Calculated properties

CdZnS2 (F-43m) by PBE -> volume 22.9 Å³/atom
3C-SiC, biaxial ε∥ = +0.75%, (110) plane by PET-OMAD-S (machine-learned potential) -> energy relative to the unstrained cell 1.878 meV/atom, mean in-plane stress, positive in tension 3.863 GPa
Mg4TiN4 (#215), fixed Mg4ZrN4 cell by HSEsol -> theoretical band gap 3.35 eV
In2GaN2As (#44) by PBEsol -> bulk modulus 108 GPa
Zn2GeS3 (#156) by LDA -> volume 20.9 Å³/atom
MoS2, 2D form, uniaxially strained by -1.5% along a shortest lattice vector by PBE -> hole mass (harmonic mean over directions) 0.583 m_e, energy relative to the unstrained cell 2.840 meV/atom, uniaxial stress, positive in tension -1.974 N/m
WC-type MoC, under 9 GPa by LDA -> theoretical band gap 0.00 eV; vs observed: MoC (phase not stated) at ambient pressure: band gap = 0 eV (a metal, no gap)
ordered W0.5Mo0.5N (#187) by PET-OMAD-S (machine-learned potential) -> energy of formation -0.50 eV/atom
Mo3C2P (#155) by PBE -> energy of formation -0.15 eV/atom
SrCo2 (#227), fixed SrRh2 cell by PBEsol -> density of states within about 0.2 eV of the Fermi level 1.536 states/eV per atom, spin polarisation near the Fermi level -77.62 %, largest spin moment on one atom 1.514 μB
Fe2PCl (#99) by rev-vdW-DF2 (remark: doubtful) -> density 4.587 g/cm³, mean distance to the nearest neighbour 2.186 Å, lattice constant a 3.610 Å, lattice constant c 4.948 Å, mean distance from the Fe site to its 4 nearest neighbours 2.187 Å
LaTiO3 (#156) by RPBE (remark: doubtful: it includes the strain energy of another functional's geometry) -> energy of formation -2.67 eV/atom
ordered Mg0.5Zn0.5O (#166) by PBE -> energy relative to the P-4m2 structure 28.94 meV/atom
CuAu2TeS3I (#8) by WC (remark: doubtful) -> hole mass (harmonic mean over directions) 1.328 m_e
La2PdNiGa4 (Amm2), -0.5% uniaxial strain along [010] by PBEsol -> volume 19.9 Å³/atom
SnSSe, sheet, on the lattice of WSSe by LDA -> density of states within about 0.2 eV of the Fermi level 0.607 states/eV per atom
MgGeN2 (#156) by PBE -> shear modulus (Hill average) 69.71 GPa, Young's modulus (Hill average) 176.8 GPa, elastic constant C11 234.7 GPa, elastic constant C12 88.47 GPa, elastic constant C13 58.96 GPa, elastic constant C33 262.8 GPa
PbGePBr (Pmn21), +2% biaxial strain in the (010) plane by HSE06@PBE -> theoretical band gap 1.08 eV
Ti3CrW2N6 (#174) by MACE-MPA-0 (machine-learned potential) -> lowest optical phonon at the zone centre (negative if imaginary) 74.42 cm⁻¹
Ge2Sb2Se2Te3 (#8), biaxial ε∥ = -2.4%, (001) plane by PBEsol -> volume 27.0 Å³/atom
MnP-type FeAs (#62) by rev-vdW-DF2 -> density of states within about 0.4 eV of the Fermi level 0.650 states/eV per atom, largest spin moment on one atom 0.984 μB; vs observed: ordered moment = 0.51 μB (MnP type, for Fe, double-helix order)
Ga2AlP3 (#156), biaxial ε∥ = -0.5%, (11-20) plane by GFN1-xTB (tight binding) -> volume 22.0 Å³/atom
SnPN3 (#38) by PBE (remark: without LO-TO splitting) -> top optical phonon 1049 cm-1
AgReS4 (#227) by PBE -> hole mass (harmonic mean over directions) 1.952 m_e